Simulation summary

Formula	Space group	Functional	Remark	E_mix (ref. KSnF3 and KPbF3, both P21/m) [meV/atom]
K2SnPbF6	Pm	PET-MAD-S 1.6+D3(BJ) (machine-learned potential)	doubtful: the cell and its end members may not have kept one structure	1.253